Y2WO6 (yttrium oxytungstate) (C2/m, no. 12) | r²SCAN | shear modulus: 40.4 GPa | Young's modulus: 109 GPa